orthorhombic PdSi [Pnma], migration of a lattice Si atom into a neighboring V_Si site, 3.61 Å hop along (0.15, -0.5, -0.5) in fractional coordinates; RPBE (remark: not checked against measurements); migration energy E_m 1.01 eV
O_i defect in amorphous In-Ga-Zn oxide, cation ratio In:Ga:Zn = 10:1:1, peroxide site, bond lengths at q = 0: O(1)–Zn 2.00 Å, O(1)–In 2.14 Å, O(2)–In 2.17 and 2.41 Å; HSE06 (remark: a learned potential made the glass; not checked against measurements, and a related check on crystals missed; a single hole may be bound too weakly; one site in one model; a lower form of another sort isn't counted); effective correlation energy U -0.74 eV
zinc-blende InP, Mn_In defect, defect charge -1, spin moment 5 μ_B, concentration 1·10²⁰ cm⁻³, neglecting scattering by free electrons and holes; r2SCAN + T-matrix and Boltzmann transport (remark: this method missed its lab check on dopants that give free carriers; the defect's scattering is probably a little low; leaves out scattering by the defect's spin or reorientation; the change in the bonds probably reaches beyond the atoms calculated); κ_lat(200 K) 52.0 W/mK; κ_lat(400 K) 27.8 W/mK; κ_lat(600 K) 18.0 W/mK
the reaction Ta(CH3CH(CH2)CH3)F4* + H* → TaF4* + CH3CH(CH3)CH3* on Al-terminated Al3Ta(110); rev-vdW-DF2; stretched Ta-C bond length in the TS geometry (bond breaking) 2.44 Å; C···H distance in the TS geometry (bond making) 1.36 Å; magnitude of the imaginary vibrational wavenumber at the saddle point, slab kept rigid 557 cm⁻¹; Bader charge on the adsorbate in the transition state (net) -1.87 e; zero-point energy correction to the forward activation energy 0.01 eV